NaHgF4 [C2/m] by r²SCAN shifted to the HSE06 gap → refractive index at long wavelengths 1.78, electronic permittivity 3.19, refractive index at 589 nm 1.98, birefringence at long wavelengths 0.476, birefringence at 589 nm 0.751, onset of direct absorption at 1 per μm 2.32 eV
heptascandium decachloride [C2/m] by r²SCAN shifted to the HSE06 gap → refractive index at long wavelengths 3.03, electronic permittivity 9.19, refractive index at 589 nm 2.44, birefringence at long wavelengths 0.938, birefringence at 589 nm 0.414, onset of direct absorption at 1 per μm 0.54 eV